{"formula": "BaCa4Pt2In", "sg": "I4/mcm", "case": "pair: Ba Ca", "xc": "a learned potential", "cost of the cheapest exchange of two atoms by a learned potential, in cells that it relaxed and DFT didn't [eV]": -0.35, "height of the lowest other order in the smallest cells, or in any if it lies clearly below the crystal, by a learned potential, in cells that it relaxed and DFT didn't [meV per atom]": -25}
{"formula": "Er2Sn2O7", "sg": "Fd-3m", "xc": "DFT-r2SCAN", "remark": "4f moments left out", "net magnetic moment [μB per atom]": 0.00}
{"formula": "Ag16Hg7PdGe8S32", "sg": "No. 1", "xc": "DFT-r2SCAN", "remark": "or more", "electron mass in the heaviest direction [mₑ]": 50}
{"formula": "WMnFeAl", "sg": "No. 216", "case": "(331) slab, no spin", "xc": "DFT-r2SCAN", "surface energy [J/m²]": 3.60}
{"formula": "Ba3SrRu2O9", "sg": "No. 194", "case": "(10-13) slab", "xc": "DFT-r2SCAN", "surface energy [J/m²]": 0.98}
{"formula": "LuCuMg3S5", "sg": "No. 63", "xc": "DFT-r2SCAN", "formation energy [eV per atom]": -1.56}
{"formula": "Ba3Ti2O7", "sg": "No. 139", "xc": "r2SCAN+U+rVV10", "volume [Å³ per atom]": 14.1}
{"formula": "Pt3Cu6Ge", "sg": "No. 65", "xc": "DFT-HSE06", "calculated band gap [eV]": 0.00}